DFT results

According to r2SCAN+rVV10, single antimony adatom on suspended monolayer ZrS2 (1T polytype) without defects (where the adatom comes to rest) has a Bader charge on the Sb atom of 0.87 e, a shortest Sb–S interatomic distance of 2.57 Å and a shortest Sb–Zr interatomic distance of 2.82 Å. According to DFT (r2SCAN), antimony on the molybdenum sublattice at the γus configuration for (112) slip by 1/2[11-1] in Mo (No. 229) has a Bader charge of Sb at the site nearest the fault plane of -0.50 e, a nearest-neighbor distance of Sb on the site nearest the fault plane of 2.756 Å, a Bader charge of Sb far from the fault of -0.51 e, a nearest-neighbor distance of Sb far from the fault of 2.794 Å and a relaxation volume far from the fault of 3.8 Å3. At the r2SCAN (VASP) level, Sb substituting for As at an extrinsic stacking fault (ESF) on (111) in GaAs (No. 216) (charge state 0) shows a Bader charge of Sb at the site nearest the fault plane of -0.4 e, a minimum Sb–Ga separation for the site nearest the fault plane of 2.589 Å, an off-center displacement of Sb at the site closest to the fault plane of 0.00 Å, a Bader charge of Sb far from the fault of -0.4 e, a shortest nearest-neighbour distance d(Sb–Ga) at a site remote from the fault of 2.588 Å and a distance of the Sb atom from its ideal site in the bulk-like region far from the fault of 0.00 Å. According to DFT (r2SCAN), an excess Sb atom in non-crystalline Al2O3 (charge state q = +1, arithmetic mean over cells) (remark: a learned potential made the glass) has a q_Bader(Sb) at the starting point of migration of 0.66 e, a net spin moment at the start of migration of 0 μB, a NN distance of Sb (initial state, IS, of the migration path) of 2.11 Å and a strain energy of the glass in the initial state of migration of 2.58 eV. According to r2SCAN+rVV10, one Sb atom on free-standing monolayer 1H-WSe2 with one Se vacancy in the upper face (where it lands from below) has a Bader charge on the Sb atom of 0.04 e, a site-projected moment of Sb (Hirshfeld scheme) of 2.69 μB, a total spin moment of the cell of 3 μB and a shortest Sb–Se interatomic distance of 3.69 Å. At the DFT (r2SCAN) level, Sb_Se at the (111) CTB in ZnSe (No. 216) (rotation twin, q = -1) shows a Bader charge of Sb at the site nearest the fault plane of -0.51 e, a nearest-neighbor distance of Sb on the site nearest the fault plane of 2.505 Å, a Bader charge of Sb far from the fault of -0.51 e and a nearest-neighbor distance of Sb far from the fault of 2.504 Å. According to DFT (r2SCAN), Sb_Ga at the PSF on the (11-20) plane in GaN (No. 186) (R = 1/2[1-101], q = 0) has a Bader charge of Sb at the site nearest the fault plane of 1.56 e, a nearest-neighbor distance of Sb on the site nearest the fault plane of 2.104 Å, a Bader charge of Sb far from the fault of 1.54 e, a nearest-neighbor distance of Sb far from the fault of 2.093 Å and a relaxation volume far from the fault of 11.5 Å3.